{"formula": "Ti4TaN4", "sg": "I4/m", "xc": "Eliashberg theory (on r²SCAN's linear response, with PBEsol's spin-orbit correction)", "linear specific heat coefficient γ_el (r2SCAN, incl. any SOC correction) [mJ/(mol K²)]": 11.58, "T_c (anisotropic Eliashberg, r2SCAN, any SOC correction included) [K]": 2.1, "λ": 0.47, "isotropic Migdal–Eliashberg critical temperature [K]": 1.6, "defect-free London length λ_L calculated with r2SCAN, including the spin-orbit correction if any [nm]": 72, "coherence length ξ of the defect-free superconductor from r2SCAN, with any correction for spin-orbit interaction [nm]": 205}
{"formula": "intermetallic ScNi2", "sg": "Fd-3m", "xc": "r²SCAN with the coupling to phonons", "linear specific heat coefficient γ_el (r2SCAN, incl. any SOC correction) [mJ/(mol K²)]": 5.56}
{"formula": "ThAgSn2", "sg": "I4/mmm", "xc": "Eliashberg theory (on r²SCAN's linear response, with PBEsol's spin-orbit correction)", "linear specific heat coefficient γ_el (r2SCAN, incl. any SOC correction) [mJ/(mol K²)]": 6.81, "T_c (anisotropic Eliashberg, r2SCAN, any SOC correction included) [K]": 0.3, "electron-phonon coupling strength from r²SCAN with any correction for spin-orbit interaction": 0.44, "superconducting critical temperature T_c (isotropic Migdal–Eliashberg, r2SCAN, with any spin–orbit coupling correction) [K]": 0.3, "defect-free London length λ_L calculated with r2SCAN, including the spin-orbit correction if any [nm]": 65, "coherence length ξ of the defect-free superconductor from r2SCAN, with any correction for spin-orbit interaction [nm]": 1756}
{"formula": "Ta5W", "sg": "C2/m", "xc": "Eliashberg theory (on r²SCAN's linear response, with PBEsol's spin-orbit correction)", "linear specific heat coefficient γ_el (r2SCAN, incl. any SOC correction) [mJ/(mol K²)]": 25.44, "T_c (anisotropic Eliashberg, r2SCAN, any SOC correction included) [K]": 4.3, "λ": 0.72, "isotropic Migdal–Eliashberg critical temperature [K]": 4.1, "relative width of the superconducting gap distribution on the Fermi surface in r2SCAN, with any spin-orbit coupling correction [%]": 36, "London magnetic penetration depth of the defect-free crystal [nm]": 38}
{"formula": "Zr2Ge", "sg": "I4/mcm", "xc": "r²SCAN with the coupling to phonons", "linear specific heat coefficient γ_el (r2SCAN, incl. any SOC correction) [mJ/(mol K²)]": 4.29}
{"formula": "Ru2GeP", "sg": "P21/c", "xc": "r²SCAN with the coupling to phonons", "linear specific heat coefficient γ_el (r2SCAN, incl. any SOC correction) [mJ/(mol K²)]": 2.94}
{"formula": "calcium lanthanum ruthenium phosphide CaLa2Ru6P6", "sg": "Immm", "xc": "r²SCAN with the coupling to phonons", "linear specific heat coefficient γ_el (r2SCAN, incl. any SOC correction) [mJ/(mol K²)]": 23.36}
{"formula": "Th3Si2S", "sg": "Immm", "xc": "Eliashberg theory (on r²SCAN's linear response, with PBEsol's spin-orbit correction)", "linear specific heat coefficient γ_el (r2SCAN, incl. any SOC correction) [mJ/(mol K²)]": 10.10, "T_c (anisotropic Eliashberg, r2SCAN, any SOC correction included) [K]": 0.0, "λ": 0.32, "superconducting critical temperature T_c (isotropic Migdal–Eliashberg, r2SCAN, with any spin–orbit coupling correction) [K]": 0.0, "λ_ep⟨(ħω)²⟩ in r²SCAN, including any correction for spin–orbit coupling [meV²]": 157, "electron-phonon-coupling-weighted log-average phonon energy [meV]": 16.0}